compound	space group	method	mixing energy relative to Cs<sub>2</sub>TaCl<sub>4</sub>I<sub>2</sub> and Cs<sub>2</sub>TaBr<sub>4</sub>I<sub>2</sub> in the I4/mmm structure [meV/atom]
Cs<sub>2</sub>TaBrCl<sub>3</sub>I<sub>2</sub>	Fmm2	HSE06	-11.25
Cs<sub>2</sub>TaBr<sub>2</sub>Cl<sub>2</sub>I<sub>2</sub>	Fmmm	HSE06	-15.77